compound & space group & system & method & remark & result \\
\hline
Ge5 Si1 Sn4 & Imm2, orthorhombic & - & GFN1-xTB (tight binding) & - & volume 27.1 Å³ per atom \\
Be1 Cd3 S3 Te1 & R3m, rhombohedral & - & HSE12 & - & elastic Debye temperature θD 254.3 K \\
Si1 Te8 V4 & F-43m, cubic & - & optPBE-vdW & - & volume 25.8 Å³ per atom \\
MgZn5Te6 & P-31m & - & PBEsol & doubtful: the cell and its end members may not have kept one structure & ΔH_mix relative to MgTe (P63/mmc) and ZnTe (P63/mmc) 16.61 meV atom⁻¹ \\
Ta2VCrCo2 & C2/m & - & optB88-vdW & - & DOS within ~0.2 eV of EF 1.411 states/eV per atom \\
BaCa2P2 & P-3m1 & - & PBE0 & - & volume 30.8 Å³ per atom \\
BaNb2O6 (barium niobium oxide) & C2/m, monoclinic & - & r²SCAN+D3(BJ) & doubtful & directionally averaged hole effective mass (harmonic mean) 1.412 m_0 \\
Al1 As3 Ga4 P2 & R3m, rhombohedral & under biaxial strain of -1.5% in the (0001) plane & SevenNet-l3i5 (machine-learned potential) & - & volume 21.9 Å³ per atom \\
Mg2Sc2Cd3Zn & P-4m2 & - & SG4 & - & DOS within ~0.2 eV of EF 0.375 states/eV per atom \\
Ag2 S1 Se3 Y2 & Cm, monoclinic & at p = 6 GPa & HSE06 & - & theoretical electronic band gap 2.30 eV \\
Bi1 Ca2 Cd2 K4 Sb3 & Fmm2, orthorhombic & - & r²SCAN & - & me* 0.13 m_0 \\
Sr7CaP4 & R3m & - & WC & - & E_f -0.91 eV atom⁻¹ \\